First-principles data

Q: What does r2SCAN give for the (11-20) SnPbSSe surface (R3m, No. 160) (4.2 Å film)?
A: The theoretical smallest direct gap is 1.691 eV.

Task: estimate the PBEsol result for the (11-20) hexagonal-diamond germanium surface (10.0 Å film, hydrogen-capped).
Answer: theoretical smallest direct gap 1.215 eV

Task: estimate the PBE+D3(BJ) result for the (100) SnSiO4 surface (Pmn21, No. 31) (5.9 Å film).
Answer: theoretical smallest direct gap 1.360 eV

Task: estimate the PBEsol result for a (10-10)-oriented slab of aluminium arsenide (about 14 Å thick, with N for the outermost As).
Answer: theoretical smallest direct gap 0.900 eV

Q: What does PBEsol give for the (11-20) surface of InAlNSb (P3m1) (3.9 Å film)?
A: The theoretical smallest direct gap is 1.508 eV.

Q: What does r2SCAN give for the (11-20) surface of Al2GaP2As (P3m1) (3.9 Å film)?
A: The theoretical smallest direct gap is 2.498 eV.

Q: What does LDA give for a 2D sheet of GeSb2Se4 (R3m, No. 160) (1 layer) (remark: doubtful: the gap is so narrow that the bands may be crossed or inverted)?
A: The theoretical smallest direct gap is 0.439 eV.

Q: What does PBEsol+D3 give for chalcopyrite AgInS2 (I-42d)?
A: The theoretical smallest direct gap is 0.455 eV.
In the lab, it shows a band gap of 1.9 eV (chalcopyrite, 298 K, low-temperature form).